ωB97X-D3(BJ) gives the protonolysis reaction RuF5 + CH3CH(CH3)OH → Ru(CH3CH(CH3)O)F4 + HF in the gas phase a length of the reacting Ru–F bond in the first reactant of 1.83 Å, a Mayer bond order of the reacting Ru-F bond in the first reactant of 0.89, a Hirshfeld charge q_Ru in reactant 1 of 1.02 e, a reacting H-O bond distance in reactant 2 of 0.96 Å and a Mayer bond order in reactant 2 of the H–O bond involved in the reaction of 0.98.